DFT results

formula	system	theory	remark	result
cyclo[C(CH(CH<sub>3</sub>)<sub>2</sub>)CH<sub>2</sub>CH<sub>2</sub>C(CH<sub>3</sub>)CHCH]* on Ru(10-11)	-	rev-vdW-DF2	some starts fell apart, so it may be short-lived	smallest bond length between C of the adsorbate and Ru of the surface 2.17 Å; smallest bond length between H of the adsorbate and Ru of the surface 1.80 Å; maximum C–C bond distance in the adsorbate 1.54 Å; d_C–H of the adsorbed species 1.26 Å
a-Al<sub>2</sub>O<sub>3</sub> slab with 7.2 surface OH per nm²	trimethylgallium adsorbed on a full inhibitor layer of (dimethylamino)trimethylsilane (bound by SiMe3(NMe2) + H* → SiC3H9* + C2H7N; 2.7 per nm²), lateral cell area 1.11 nm², under 10 Pa of gas	transition-state theory on HSE06-D3(BJ)//r2SCAN+rVV10	not checked against measurements; one patch of a glass that a learned potential made; the slab has a lower form; with estimated vibrations	log10 of the equilibrium fractional coverage by the intact molecule at 250 °C, ignoring reactions -6.4